Simulation summary

Task: estimate the optB88-vdW result for the (1 0 1) Pb2Rh surface (I4/mcm) (11.0 Å thick layer).
Answer: electronic DOS in a window of about ±0.2 eV centered on the Fermi energy 0.636 states/eV per atom